Simulation summary

r2SCAN+D3 run on Ge0.08As0.27Te0.585S0.065 glass (remark: a learned potential made the glass) finished: energy of formation = 0.0670 eV per atom
r2SCAN+D3 run on Ga0.06As0.15Se0.79 glass (remark: a learned potential made the glass) finished: energy of formation = -0.0487 eV per atom
r2SCAN+D3 run on Ge0.39Se0.421S0.189 glass (remark: a learned potential made the glass) finished: energy of formation = -0.205 eV per atom
r2SCAN run on AlSiLaOxNy glass (Al:Si:La = 50:35:15, O:N = 79:21) (remark: a learned potential made the glass) finished: energy of formation = -2.72 eV per atom
r2SCAN+D3 run on Ga0.12Ge0.115As0.24Te0.299S0.226 glass (remark: a learned potential made the glass) finished: energy of formation = -0.149 eV per atom
r2SCAN+D3 run on Ge0.05As0.41Te0.076S0.464 glass (remark: a learned potential made the glass) finished: energy of formation = -0.0594 eV per atom
r2SCAN+D3 run on amorphous As27S56.9Se16.1 (remark: a learned potential made the glass) finished: energy of formation = -0.00852 eV per atom
r2SCAN+D3 run on amorphous As41Sb18Te41 (remark: a learned potential made the glass) finished: energy of formation = 0.0757 eV per atom
r2SCAN run on La0.48Si0.47Ti0.05O1.76 glass (remark: a learned potential made the glass) finished: energy of formation = -3.36 eV per atom
r2SCAN run on Mg0.54Si0.37Sc0.09O1.415 glass (remark: a learned potential made the glass) finished: energy of formation = -3.00 eV per atom
r2SCAN run on SiMgYOxNy glass (Si:Mg:Y = 53:33:14, O:N = 64:36) (remark: a learned potential made the glass) finished: energy of formation = -2.349 eV per atom
r2SCAN run on amorphous Si70Sr30 oxide (remark: a learned potential made the glass) finished: energy of formation = -3.044 eV per atom